ordered W₀.₅Mo₀.₅S₂ (space group R3m) was studied in r2SCAN+D3(BJ), where its lattice parameter a equals 3.171 Å and its c equals 36.96 Å. The (110) facet of HfIrSi₂ (space group Pmn2₁) (9.9 Å slab) was studied in DFT-PBEsol, where its DOS within ~0.2 eV of E_F equals 0.439 states/eV per atom. The (010) facet of In₃P₂Sb (space group Imm2) (6.4 Å slab) was studied in DFT-r2SCAN, where its mean NN distance equals 2.591 Å, its distance between the top and bottom atomic planes of the slab equals 4.751 Å and its shortest interatomic distance equals 2.541 Å. Within DFT-PBEsol, the (010) surface of HfZrC2 (space group Pmmn) (7.0 Å film) is found to have a DOS within ~0.2 eV of E_F of 0.173 states/eV per atom.